Simulation summary

| crystal | space group | system | theory | remark | result |
|---|---|---|---|---|---|
| HfWSi | F-43m | - | WC | - | electronic density of states near the Fermi level (within about 0.2 eV) 0.879 states/eV per atom; average vF 2.166 10⁵ m/s |
| B2CoFe | P2_1/m | - | PBEsol | - | electronic density of states near the Fermi level (within about 0.2 eV) 0.669 states/eV per atom; spin polarisation near the Fermi level -67.32 %; largest on-site spin moment 0.979 μ_B |
| Ti4C3N | Pm-3m | - | r2SCAN | - | electronic density of states near the Fermi level (within about 0.2 eV) 0.203 states/eV per atom; shear modulus (VRH average) 208.8 GPa; VRH-averaged elastic modulus E 500.4 GPa; elastic constant C11 559.8 GPa; elastic constant C12 134.3 GPa; elastic constant C44 206.3 GPa |
| BaO6SSi | F-43m | - | PBE | doubtful | electronic density of states near the Fermi level (within about 0.2 eV) 0.328 states/eV per atom |
| WP (tungsten phosphide) | I4_1md | using the TaP cell parameters | RPBE | - | electronic density of states near the Fermi level (within about 0.2 eV) 0.591 states/eV per atom; average vF 4.384 10⁵ m/s |
| Mo3Sn | Pm-3n | using the Nb3Sn cell parameters | PBEsol | - | electronic density of states near the Fermi level (within about 0.2 eV) 0.663 states/eV per atom |
| TaN (tantalum mononitride) | P-62m | ε_biax = +3% in the (0001) plane | PBEsol | doubtful: the k-mesh, or the interpolation on it, may be too coarse | electronic density of states near the Fermi level (within about 0.2 eV) 0.101 states/eV per atom |
| BiO3Ti | R3m | - | PBE | - | electronic density of states near the Fermi level (within about 0.2 eV) 0.598 states/eV per atom |
| CrS4Ta | Cmmm | under uniaxial strain of +0.75% in the [010] direction | PBEsol | - | electronic density of states near the Fermi level (within about 0.2 eV) 0.412 states/eV per atom; spin polarisation near the Fermi level 41.14 %; largest on-site spin moment 2.408 μ_B; energy relative to the unstrained structure 0.553 meV per atom; uniaxial stress σ (positive in tension) 1.381 GPa |
| GeSn | P-6m2 | (11-20)-plane biaxial strain: +3%, cell clamped out of plane | PBEsol | - | electronic density of states near the Fermi level (within about 0.2 eV) 0.074 states/eV per atom; energy relative to the unstrained structure 18.55 meV per atom; average of the two in-plane principal stresses (tension taken as positive) 3.359 GPa |
| Hf2IPSi2 | P4mm | - | r2SCAN | doubtful | electronic density of states near the Fermi level (within about 0.2 eV) 0.195 states/eV per atom |
| C4HfZr3 | Pm-3m | - | LDA | - | electronic density of states near the Fermi level (within about 0.2 eV) 0.136 states/eV per atom |
| cubic perovskite NbO3Sr | - | - | BLYP | - | electronic density of states near the Fermi level (within about 0.2 eV) 0.266 states/eV per atom |
| RuSi2 | I4/mmm | using the RuAl2 cell parameters | optB86b-vdW | - | electronic density of states near the Fermi level (within about 0.2 eV) 0.781 states/eV per atom; average vF 4.446 10⁵ m/s |
| AgAl2Cu5 | Amm2 | - | PBEsol | doubtful: the k-mesh, or the interpolation on it, may be too coarse | electronic density of states near the Fermi level (within about 0.2 eV) 0.298 states/eV per atom |
| CHf4N4Zr | R3m | (0001)-plane biaxial strain: +2%, cell clamped out of plane | LDA | - | electronic density of states near the Fermi level (within about 0.2 eV) 0.315 states/eV per atom |